{"compound": "wurtzite AlN with Be on 8.33% of the cation sites and Hf on 8.33% of the cation sites", "system": "stress-free, one quasi-random Al40Be4Hf4N48 cell", "method": "LDA", "static k value perpendicular to the c-axis at fixed strain": 9.01, "clamped static relative permittivity along the c axis": 12.80}
{"compound": "wurtzite-type ZnO with cadmium substituted on 33.3% of the cation sites", "system": "cell and ions relaxed to zero stress, single Zn32Cd16O48 SQS cell", "method": "r²SCAN+rVV10", "remark": "not checked against measurements", "static k value perpendicular to the c-axis at fixed strain": 10.07, "clamped static relative permittivity along the c axis": 10.90}
{"compound": "wurtzite-type AlN with zinc substituted on 12.5% and tungsten on 4.17% of the cation sites", "system": "cell and ions relaxed to zero stress, single Al40Zn6W2N48 SQS cell", "method": "r²SCAN", "static k value perpendicular to the c-axis at fixed strain": 8.97, "clamped static relative permittivity along the c axis": 11.14}
{"compound": "wurtzite-type Al0.75Sc0.25N with magnesium substituted on 8.33% and hafnium on 8.33% of the cation sites", "system": "cell and ions relaxed to zero stress, single Al28Sc12Hf4Mg4N48 SQS cell", "method": "PBEsol", "static k value perpendicular to the c-axis at fixed strain": 10.04, "clamped static relative permittivity along the c axis": 14.89}
{"compound": "wurtzite AlN with Mg on 33.3% of the cation sites and Ta on 16.7% of the cation sites", "system": "stress-free, one quasi-random Al24Mg16Ta8N48 cell", "method": "r²SCAN+rVV10", "static k value perpendicular to the c-axis at fixed strain": 9.18, "clamped static relative permittivity along the c axis": 13.02}
{"compound": "wurtzite-type Al0.75Sc0.25N containing 2.08 at.% substitutional phosphorus on an anion basis", "system": "cell and ions relaxed to zero stress, single Al36Sc12PN47 SQS cell", "method": "r²SCAN+rVV10", "static k value perpendicular to the c-axis at fixed strain": 9.23, "clamped static relative permittivity along the c axis": 12.40}
{"compound": "wurtzite-type AlN with magnesium substituted on 16.7% and silicon on 16.7% of the cation sites", "system": "(0001)-oriented film at -1% biaxial strain, single Al32Mg8Si8N48 special quasirandom structure", "method": "r²SCAN", "remark": "not checked against measurements", "static k value perpendicular to the c-axis at fixed strain": 7.93, "clamped static relative permittivity along the c axis": 9.25}
{"compound": "wurtzite-type AlN with strontium substituted on 4.17% and hafnium on 4.17% of the cation sites", "system": "cell and ions relaxed to zero stress, single Al44Sr2Hf2N48 SQS cell", "method": "HSE06", "static k value perpendicular to the c-axis at fixed strain": 8.32, "clamped static relative permittivity along the c axis": 10.83}
{"compound": "wurtzite AlN with La on 16.7% of the cation sites", "system": "(0001) film at -1% biaxial strain, one quasi-random Al40La8N48 cell", "method": "LDA", "remark": "not checked against measurements", "static k value perpendicular to the c-axis at fixed strain": 11.62, "clamped static relative permittivity along the c axis": 13.59}
{"compound": "wurtzite-type Ga0.75Sc0.25N with yttrium substituted on 2.08% of the cation sites", "system": "cell and ions relaxed to zero stress, single Ga35Sc12YN48 SQS cell", "method": "PBEsol", "remark": "not checked against measurements", "static k value perpendicular to the c-axis at fixed strain": 11.13, "clamped static relative permittivity along the c axis": 13.52}
{"compound": "wurtzite Al0.75Sc0.25N with Hf on 8.33% of the cation sites and C on 8.33% of the anion sites", "system": "cell and ions relaxed to zero stress, single Al32Sc12Hf4C4N44 SQS cell", "method": "HSE06", "static k value perpendicular to the c-axis at fixed strain": 9.69, "clamped static relative permittivity along the c axis": 15.44}
{"compound": "Hf-substituted wurtzite AlN (cation-site fraction 6.25%) with compensating cation vacancies (cation-site fraction 2.08%)", "system": "(0001)-oriented film at +1% biaxial strain, single Al44Hf3N48 special quasirandom structure", "method": "r²SCAN+rVV10", "remark": "not checked against measurements", "static k value perpendicular to the c-axis at fixed strain": 8.39, "clamped static relative permittivity along the c axis": 10.29}
{"compound": "wurtzite-type GaN with boron substituted on 20.8% of the cation sites", "system": "cell and ions relaxed to zero stress, single Ga38B10N48 SQS cell", "method": "r²SCAN", "remark": "not checked against measurements", "static k value perpendicular to the c-axis at fixed strain": 9.97, "clamped static relative permittivity along the c axis": 11.78}
{"compound": "wurtzite AlN with La on 33.3% of the cation sites", "system": "stress-free, one quasi-random Al32La16N48 cell", "method": "r²SCAN+rVV10", "static k value perpendicular to the c-axis at fixed strain": 16.01, "clamped static relative permittivity along the c axis": 17.79}
{"compound": "wurtzite-type GaN with boron substituted on 2.08% of the cation sites", "system": "cell and ions relaxed to zero stress, single Ga47BN48 SQS cell", "method": "r²SCAN+rVV10", "remark": "not checked against measurements", "static k value perpendicular to the c-axis at fixed strain": 9.62, "clamped static relative permittivity along the c axis": 10.59}
{"compound": "wurtzite Zn0.67Mg0.33O with Al on 8.33% of the cation sites and compensating vacancies on 4.17% of the cation sites", "system": "stress-free, one quasi-random Zn26Mg16Al4O48 cell", "method": "r²SCAN", "remark": "not checked against measurements", "static k value perpendicular to the c-axis at fixed strain": 7.27, "clamped static relative permittivity along the c axis": 8.78}
{"compound": "wurtzite-type AlN with beryllium substituted on 4.17% and hafnium on 4.17% of the cation sites", "system": "cell and ions relaxed to zero stress, single Al44Be2Hf2N48 SQS cell", "method": "LDA", "static k value perpendicular to the c-axis at fixed strain": 8.48, "clamped static relative permittivity along the c axis": 10.24}
{"compound": "wurtzite-type ZnO with magnesium substituted on 33.3% of the cation sites", "system": "(0001)-oriented film at +2% biaxial strain, single Zn32Mg16O48 special quasirandom structure", "method": "r²SCAN+rVV10", "remark": "not checked against measurements", "static k value perpendicular to the c-axis at fixed strain": 7.53, "clamped static relative permittivity along the c axis": 8.96}
{"compound": "wurtzite AlN with Si on 6.25% of the cation sites and compensating vacancies on 2.08% of the cation sites", "system": "(0001) film at 0% biaxial strain, one quasi-random Al44Si3N48 cell", "method": "PBEsol", "remark": "not checked against measurements", "static k value perpendicular to the c-axis at fixed strain": 8.45, "clamped static relative permittivity along the c axis": 10.00}
{"compound": "wurtzite AlN with Be on 4.17% of the cation sites and O on 4.17% of the anion sites", "system": "stress-free, one quasi-random Al46Be2N46O2 cell", "method": "r²SCAN+rVV10", "static k value perpendicular to the c-axis at fixed strain": 7.80, "clamped static relative permittivity along the c axis": 9.11}
{"compound": "wurtzite ZnO with Na on 4.17% of the cation sites and In on 4.17% of the cation sites", "system": "stress-free, one quasi-random Zn44Na2In2O48 cell", "method": "HSE06", "remark": "not checked against measurements", "static k value perpendicular to the c-axis at fixed strain": 8.15, "clamped static relative permittivity along the c axis": 9.27}
{"compound": "wurtzite-type Al0.75Sc0.25N containing O at 6.25% of anion sites and charge-balancing cation vacancies at 2.08% of cation sites", "system": "(0001)-oriented film at +3% biaxial strain, single Al35Sc12N45O3 special quasirandom structure", "method": "LDA", "remark": "not checked against measurements", "static k value perpendicular to the c-axis at fixed strain": 9.67, "clamped static relative permittivity along the c axis": 14.18}
{"compound": "wurtzite AlN with Y on 25% of the cation sites, with the dopants filling whole columns along c", "system": "stress-free, Al36Y12N48 cell", "method": "r²SCAN", "static k value perpendicular to the c-axis at fixed strain": 10.12, "clamped static relative permittivity along the c axis": 11.94}
{"compound": "wurtzite-type GaN with calcium substituted on 8.33% and germanium on 8.33% of the cation sites", "system": "cell and ions relaxed to zero stress, single Ga40Ca4Ge4N48 SQS cell", "method": "PBEsol", "remark": "not checked against measurements", "static k value perpendicular to the c-axis at fixed strain": 10.71, "clamped static relative permittivity along the c axis": 11.82}
{"compound": "wurtzite AlN doped with B (8.33% of all cation sites), with the dopants restricted to alternating c-planes", "system": "fully relaxed Al44B4N48 supercell", "method": "PBEsol", "static k value perpendicular to the c-axis at fixed strain": 8.79, "clamped static relative permittivity along the c axis": 10.01}
{"compound": "wurtzite polymorph of ZnO", "system": "relaxed lattice, no epitaxial constraint", "method": "PBEsol", "static k value perpendicular to the c-axis at fixed strain": 10.02, "clamped static relative permittivity along the c axis": 10.86}
{"compound": "wurtzite Al0.67Sc0.33N with Be on 8.33% of the cation sites and O on 8.33% of the anion sites", "system": "cell and ions relaxed to zero stress, single Al28Sc16Be4N44O4 SQS cell", "method": "r²SCAN", "static k value perpendicular to the c-axis at fixed strain": 9.41, "clamped static relative permittivity along the c axis": 14.20}
{"compound": "wurtzite-type Zn0.67Mg0.33O with calcium substituted on 4.17% of the cation sites", "system": "cell and ions relaxed to zero stress, single Zn30Mg16Ca2O48 SQS cell", "method": "LDA", "remark": "not checked against measurements", "static k value perpendicular to the c-axis at fixed strain": 7.50, "clamped static relative permittivity along the c axis": 8.61}
{"compound": "wurtzite-type AlN with dysprosium substituted on 4.17% of the cation sites", "system": "cell and ions relaxed to zero stress, single Al46Dy2N48 SQS cell", "method": "PBEsol", "static k value perpendicular to the c-axis at fixed strain": 8.62, "clamped static relative permittivity along the c axis": 10.27}
{"compound": "wurtzite GaN with Sc on 50% of the cation sites", "system": "(0001) film at -2% biaxial strain, one quasi-random Ga24Sc24N48 cell", "method": "r²SCAN+rVV10", "remark": "not checked against measurements", "static k value perpendicular to the c-axis at fixed strain": 10.78, "clamped static relative permittivity along the c axis": 13.51}
{"compound": "wurtzite GaN with B on 25% of the cation sites", "system": "stress-free, one quasi-random Ga36B12N48 cell", "method": "HSE06", "remark": "not checked against measurements", "static k value perpendicular to the c-axis at fixed strain": 9.62, "clamped static relative permittivity along the c axis": 11.63}
{"compound": "Ga-substituted wurtzite ZnO (cation-site fraction 8.33%) with compensating cation vacancies (cation-site fraction 4.17%)", "system": "cell and ions relaxed to zero stress, single Zn42Ga4O48 SQS cell", "method": "PBEsol", "remark": "not checked against measurements; the gap is narrow, which makes responses unsure", "static k value perpendicular to the c-axis at fixed strain": 9.85, "clamped static relative permittivity along the c axis": 11.14}